When LaMnCuSi2 (space group I-4m2) is calculated with r2SCAN, the density is 5.83 g/cm³, the energy above competing phases is 22 meV/atom, the cohesive energy is 4.68 eV/atom and the states at Fermi level is 0.42 per eV per atom.